Simulation summary

According to SCAN, the (11-20) surface of Cd2PCl (P3m1) (6.4 Å film) (remark: doubtful: it includes the strain energy of another functional's geometry) has a surface formation energy of 0.29 J m-2.